DFT results

Compound, Case, Theory, Remark, Result
a-SiO2 (4.1 OH/nm²), "reaction O-H* + HfCl4 → O-HfCl3* + HCl at a full inhibitor layer of bis(dimethylamino)dimethylsilane (bound by SiMe2(NMe2)2 + H* → SiC4H12N* + C2H7N; 2.1 per nm²), 10 Pa gas pressure, 1.45 nm² cell", transition-state theory on rev-vdW-DF2//r2SCAN+rVV10, "not checked against measurements; from a constrained structure, not a true saddle; one patch of a glass that a learned potential made; the slab has a lower form; the top may be a constrained point on the way into the layer; with estimated vibrations", Arrhenius activation energy of the reaction from the adsorbed state (250 °C) 0.47 eV; log10 of the rate constant of the reaction from the adsorbed state in s⁻¹ (250 °C) 8.6; log10 of the reverse rate constant in s⁻¹ (250 °C) 10.4; log10 of the reaction probability per collision (250 °C) -2.2
(0001) surface of ruthenium with all fcc hollow sites occupied by hydrogen atoms, "reaction MoCl5 → MoCl4* + Cl*, 10 Pa gas pressure, 1.01 nm² cell", transition-state theory on r2SCAN+rVV10, this method missed its lab check on sticking probabilities; another reaction may be faster; crowded by its periodic images; the adsorbed molecule is an ion, "Arrhenius activation energy of the reaction from the adsorbed state (250 °C) 0.42 eV; log10 of the prefactor of the reaction from the adsorbed state in s⁻¹ (250 °C) 11.7; log10 of the rate constant of the reaction from the adsorbed state in s⁻¹ (250 °C) 7.6; log10 of the forward rate per site in s⁻¹, ignoring the reverse reaction (250 °C) 2.0"
a-HfO2 (6.7 OH/nm²), "reaction O-H* + SiMe(NMe2)3 → O-SiMe(NMe2)2* + HNMe2 (SiMe(NMe2)3 = tris(dimethylamino)(methyl)silane), 10 Pa gas pressure, 1.19 nm² cell", transition-state theory on optB88-vdW//r2SCAN+rVV10, r2SCAN+rVV10 missed its lab check on sticking probabilities; one patch of a glass that a learned potential made, Arrhenius activation energy of the reaction from the adsorbed state (250 °C) 1.15 eV; log10 of the rate constant of the reaction from the adsorbed state in s⁻¹ (250 °C) 0.4; log10 of the reverse rate constant in s⁻¹ (250 °C) -4.6; log10 of the reaction probability per collision (250 °C) -7.4
"amorphous Si2N2O with surface coverages of 1.7 nm⁻² for NH2, 3.4 nm⁻² for OH and 3.4 nm⁻² for NH", "reaction O-H* + Si3H8 → O-SiH(SiH3)2* + H2, 10 Pa gas pressure, 1.18 nm² cell", transition-state theory on HSE06-D3(BJ)//r2SCAN+rVV10, r2SCAN+rVV10 missed its lab check on sticking probabilities; its edge-sharing tetrahedra may be unusually reactive; one patch of a glass that a learned potential made; the slab has a lower form, Arrhenius activation energy of the reaction from the adsorbed state (250 °C) 1.34 eV; log10 of the rate constant of the reaction from the adsorbed state in s⁻¹ (250 °C) -0.4; log10 of the reverse rate constant in s⁻¹ (250 °C) -5.5; log10 of the reaction probability per collision (250 °C) -11.7
a-TiO2 (4.1 OH/nm²), "reaction O-H* + Ru(tmm)(CO)3 → O-Ru(CO)3(tmm·H)* (Ru(tmm)(CO)3 = tricarbonyl(trimethylenemethane)ruthenium) at a full inhibitor layer of ethanol (bound by EtOH + OH* → C2H5O* + H2O; 4.1 per nm²), less one molecule per cell,, 10 Pa gas pressure, 1.46 nm² cell", transition-state theory on ωB97M-V//r2SCAN+rVV10, not checked against measurements; one patch of a glass that a learned potential made; with estimated vibrations, "Arrhenius activation energy of the reaction from the adsorbed state (250 °C) 1.63 eV; log10 of the rate constant of the reaction from the adsorbed state in s⁻¹ (250 °C) -3.2; log10 of the reverse rate constant in s⁻¹ (250 °C) -1.1; log10 of the forward rate per site in s⁻¹, ignoring the reverse reaction (250 °C) -10.8"
"Cu native-oxide surrogate, Cu2O(100) with 5.6 bridging OH per square nanometer", "reaction Mo(CO)6 → Mo(CO)5* + CO, 10 Pa gas pressure, 1.43 nm² cell", transition-state theory on r2SCAN+rVV10, this method missed its lab check on sticking probabilities, Arrhenius activation energy of the reaction from the adsorbed state (250 °C) 0.86 eV; log10 of the prefactor of the reaction from the adsorbed state in s⁻¹ (250 °C) 12.0; log10 of the rate constant of the reaction from the adsorbed state in s⁻¹ (250 °C) 3.7; log10 of the reverse rate constant in s⁻¹ (250 °C) 6.7; log10 of the reaction probability per collision (250 °C) -8.7
clean W(110), "reaction [C2H5O]* + HfCp2Me2 → Me* + [C2H5O]Hf(C5H5)2Me (HfCp2Me2 = bis(cyclopentadienyl)dimethylhafnium) at a full inhibitor layer of ethanol (bound by EtOH → C2H5O* + ½ H2; 6.7 per nm²), less one molecule per cell,, 10 Pa gas pressure, 1.48 nm² cell", transition-state theory on r2SCAN+rVV10, "not checked against measurements; a higher saddle may lie on the way; an inhibitor lifts off the surface, over an unknown barrier; from a constrained structure, not a true saddle; includes a rearrangement of the surface; the reference layer relaxed to a lower form; the top may be a constrained point on the way into the layer; with estimated vibrations", Arrhenius activation energy of the reaction from the adsorbed state (250 °C) 2.23 eV; log10 of the prefactor of the reaction from the adsorbed state in s⁻¹ (250 °C) 10.0; log10 of the rate constant of the reaction from the adsorbed state in s⁻¹ (250 °C) -11.5; log10 of the reverse rate constant in s⁻¹ (250 °C) -13.1; log10 of the reaction probability per collision (250 °C) -23.6
bare a-Al2O3, "reaction MoO2Cl2 → MoO2Cl* + Cl* at a full inhibitor layer of (dimethylamino)trimethylsilane (bound by SiMe3(NMe2) → SiC4H12N* + CH3*; 0.9 per nm²), 10 Pa gas pressure, 1.11 nm² cell", transition-state theory on optB88-vdW//r2SCAN+rVV10, not checked against measurements; one patch of a glass that a learned potential made; with estimated vibrations, "Arrhenius activation energy of the reaction from the adsorbed state (400 °C) 1.32 eV; log10 of the rate constant of the reaction from the adsorbed state in s⁻¹ (400 °C) 3.3; log10 of the reverse rate constant in s⁻¹ (400 °C) 7.8; log10 of the forward rate per site in s⁻¹, ignoring the reverse reaction (400 °C) 1.3"
hydroxylated monoclinic ZrO2(-111) with 4.5 bridging OH nm⁻², "reaction [C4H10O3P]H* + Ru(EtCp)2 → [C4H10O3P]Ru(EtCp)* + EtCpH (Ru(EtCp)2 = bis(ethylcyclopentadienyl)ruthenium) at a full inhibitor layer of butylphosphonic acid (bound by BuPO3H2 + OH* → PC4H10O3* + H2O; 4.5 per nm²), less one molecule per cell,, 10 Pa gas pressure, 1.33 nm² cell", transition-state theory on HSE06-D3(BJ)//r2SCAN+rVV10, "not checked against measurements; from a constrained structure, not a true saddle; the reference layer relaxed to a lower form; with estimated vibrations", Arrhenius activation energy of the reaction from the adsorbed state (250 °C) 3.12 eV; log10 of the rate constant of the reaction from the adsorbed state in s⁻¹ (250 °C) -17.6; log10 of the reverse rate constant in s⁻¹ (250 °C) 3.2; log10 of the reaction probability per collision (250 °C) -27.6
clean Pt(111), "reaction Ru(tmm)(CO)3 → Ru(tmm)(CO)2* + CO* (Ru(tmm)(CO)3 = tricarbonyl(trimethylenemethane)ruthenium) at a full inhibitor layer of (dimethylamino)trimethylsilane (bound by SiMe3(NMe2) → SiC5H14N* + ½ H2; 1.8 per nm²), less one molecule per cell,, 10 Pa gas pressure, 1.67 nm² cell", transition-state theory on r2SCAN+rVV10, not checked against measurements; with estimated vibrations, "Arrhenius activation energy of the reaction from the adsorbed state (250 °C) 0.30 eV; log10 of the prefactor of the reaction from the adsorbed state in s⁻¹ (250 °C) 13.1; log10 of the rate constant of the reaction from the adsorbed state in s⁻¹ (250 °C) 10.2; log10 of the reverse rate constant in s⁻¹ (250 °C) 8.9; log10 of the forward rate per site in s⁻¹, ignoring the reverse reaction (250 °C) 4.2"
clean Mo(110), "reaction [C6H17N2Si]* + Mo(NtBu)2(NMe2)2 → NMe2* + [C6H17N2Si]Mo(NtBu)2(NMe2)* (Mo(NtBu)2(NMe2)2 = bis(tert-butylimido)bis(dimethylamido)molybdenum) at a full inhibitor layer of bis(dimethylamino)dimethylsilane (bound by SiMe2(NMe2)2 → SiC6H17N2* + ½ H2; 2.0 per nm²), 10 Pa gas pressure, 1.54 nm² cell", transition-state theory on r2SCAN+rVV10, "not checked against measurements; a higher saddle may lie on the way; from a constrained structure, not a true saddle; with estimated vibrations", Arrhenius activation energy of the reaction from the adsorbed state (250 °C) 3.14 eV; log10 of the prefactor of the reaction from the adsorbed state in s⁻¹ (250 °C) 9.5; log10 of the rate constant of the reaction from the adsorbed state in s⁻¹ (250 °C) -20.7; log10 of the reverse rate constant in s⁻¹ (250 °C) -2.8; log10 of the reaction probability per collision (250 °C) -34.1
clean Cu(111), "reaction [C2H3O2]* + AlMe2(OiPr) → Me* + [C2H3O2]AlMe(OiPr)* (AlMe2(OiPr) = isopropoxodimethylaluminium) at a full inhibitor layer of acetic acid (bound by AcOH → C2H3O2* + ½ H2; 6.7 per nm²), less one molecule per cell,, 10 Pa gas pressure, 1.48 nm² cell", transition-state theory on r2SCAN+rVV10, not checked against measurements; with estimated vibrations, "Arrhenius activation energy of the reaction from the adsorbed state (250 °C) 0.69 eV; log10 of the prefactor of the reaction from the adsorbed state in s⁻¹ (250 °C) 13.1; log10 of the rate constant of the reaction from the adsorbed state in s⁻¹ (250 °C) 6.4; log10 of the reverse rate constant in s⁻¹ (250 °C) -1.6; log10 of the forward rate per site in s⁻¹, ignoring the reverse reaction (250 °C) 4.3"
amorphous Si3N4 with 4.3 NH2 and 4.3 NH per nm², "reaction N-H* + SiMe2(NMe2)2 → N-SiMe2(NMe2)* + HNMe2 (SiMe2(NMe2)2 = bis(dimethylamino)dimethylsilane), 1.16 nm² cell, gas at 10 Pa", transition-state theory on ωB97M-V//r2SCAN+rVV10, r2SCAN+rVV10 missed its lab check on sticking probabilities; its edge-sharing tetrahedra may be unusually reactive; one patch of a glass that a learned potential made; the slab has a lower form, Arrhenius activation energy of the reaction from the adsorbed state (250 °C) 1.49 eV; log10 of the rate constant of the reaction from the adsorbed state in s⁻¹ (250 °C) -3.0; log10 of the reverse rate constant in s⁻¹ (250 °C) -4.5; log10 of the reaction probability per collision (250 °C) -13.9
amorphous Ta2O5 with 4.7 OH per nm², "reaction O-H* + Mo(NMe2)4 → O-Mo(NMe2)3* + HNMe2 (with further changes of bonds; Mo(NMe2)4 = tetrakis(dimethylamido)molybdenum), 1.27 nm² cell, gas at 10 Pa", transition-state theory on r2SCAN+rVV10, this method missed its lab check on sticking probabilities; a spin crossing wasn't calculated; one patch of a glass that a learned potential made; the path was followed in a higher electronic state; the slab has a lower form; with estimated vibrations, Arrhenius activation energy of the reaction from the adsorbed state (250 °C) 1.00 eV; log10 of the prefactor of the reaction from the adsorbed state in s⁻¹ (250 °C) 19.1; log10 of the rate constant of the reaction from the adsorbed state in s⁻¹ (250 °C) 9.5; log10 of the reaction probability per collision (250 °C) -0.1
bare TiN(100), "reaction Mo(NMe2)4 → C8H23MoN4* + H* (by C-H scission, on the surface's metal atoms; Mo(NMe2)4 = tetrakis(dimethylamido)molybdenum), 1.16 nm² cell, gas at 10 Pa", transition-state theory on r2SCAN+rVV10, this method missed its lab check on sticking probabilities; crowded by its periodic images; the path was followed in a higher electronic state, Arrhenius activation energy of the reaction from the adsorbed state (250 °C) 0.21 eV; log10 of the prefactor of the reaction from the adsorbed state in s⁻¹ (250 °C) 11.7; log10 of the rate constant of the reaction from the adsorbed state in s⁻¹ (250 °C) 9.7; log10 of the reaction probability per collision (250 °C) 0.0